Compound; Symmetry; Case; Functional; Remark; Surface energy γ [J m⁻²]
Ag1 Rh1 Sr4; C2/c; (001) surface, slab thickness = 11.5 Å; r2SCAN+D3(BJ)-ATM; -; 0.61
Al2 Cu4 Zr3; C2/m; (001) surface, slab thickness = 14.1 Å; LDA; doubtful: it includes the strain energy of another functional's geometry; 1.74
silver indium sulfide (AgInS2); Pmn21; (100) surface, slab thickness = 10.3 Å; PBEsol; -; 0.31
NiAl2; I4/mmm; (100) surface, 10.0 Å film; HSE06; doubtful: it includes the strain energy of another functional's geometry; 1.66